First-principles data

Calculations on B1 strontium sulfide with HSE06@PBE yield a calculated smallest direct gap of 3.985 eV. In experiments on it, the smallest direct gap is 4.83 eV (NaCl type, single crystal, 2 K, direct gap at X point). Calculations on zincblende zinc sulfide (under 7.5 GPa pressure) with HSE06@PBE yield a calculated smallest direct gap of 3.814 eV. In the lab, ZnS (zinc-blende, F-43m) at ambient pressure shows a band gap of 3.67 eV (298 K, direct, optical absorption). With PBEsol, we obtain for LuCuS₂ (P3m1, #156) a calculated smallest direct gap of 1.817 eV. With GW (G0W0@PBEsol), we obtain for rocksalt sodium fluoride (Fm3̄m, #225) (uniaxial strain ∥ [110]: -1%) a calculated smallest direct gap of 10.66 eV. In the lab, unstrained NaF (Fm-3m) shows a band gap of 11.5 eV. Calculations on diamond (carbon) (under 4 GPa pressure) with non-SCC DFTB (tight binding) yield a calculated smallest direct gap of 7.823 eV. Experimentally, C (diamond, Fd-3m) at ambient pressure has a smallest direct gap of 7.5 eV (approximate). With PBEsol, we obtain for ordered Ga₀.₂₅Al₀.₇₅Sb₀.₅As₀.₅ (P4̄m2, #115) a calculated smallest direct gap of 0.744 eV. Calculations on cubic sodium sulfide ((110) in-plane biaxial strain of +3%, no out-of-plane cell relaxation) with PBE0@PBE yield a calculated smallest direct gap of 3.938 eV. Calculations on cubic rubidium sulfide (uniaxial strain ∥ [001]: +0.75%) with HSE06@PBE yield a calculated smallest direct gap of 3.273 eV.